First-principles data

Cd2 F6 Hg1 (C2/c) by DFT-PBEsol => electron band mass 0.35 m0
ordered In<sub>0.375</sub>Ga<sub>0.625</sub>Se<sub>0.75</sub>S<sub>0.25</sub> (P3m1), under biaxial strain of -1% in the (0001) plane by rev-vdW-DF2 => electron band mass 0.11 m0
ZnCdSn2O6 (R3) by DFT-PBE => electron band mass 0.16 m0
C3 Si2 (I-4m2), +2.4% uniaxial deformation along [001] by DFT (LDA) => electron band mass 0.37 m0
As1 Ca2 Cl1 (P3m1) by DFT-PBEsol => electron band mass 0.32 m0
cubic perovskite CsCaF<sub>3</sub> (Pm-3m) by GLLB-SC => electron band mass 0.50 m0
F1 H6 Na1 O6 Te1 (R3), -2.4% uniaxial deformation along [0001] by DFT-r2SCAN => electron band mass 0.73 m0
SiGe (R-3m), +1.5% biaxial strain in the (0001) plane, other dimensions held by DFT-PBEsol (remark: doubtful: the gap is so narrow that the bands may be inverted) => electron band mass 0.04 m0
ordered MoSe<sub>0.5</sub>S<sub>1.5</sub>, isolated sheet by DFT-PBE => electron band mass 0.51 m0
Br4 Cs3 La3 Si2 (Cc) by DFT-r2SCAN (remark: doubtful) => electron band mass 1.57 m0
B1 N5 Sc4 (C2/m) by r2SCAN+rVV10 => electron band mass 0.31 m0
O4 Ta1 Y1 (P-4m2) by DFT-r2SCAN (remark: doubtful) => electron band mass 0.74 m0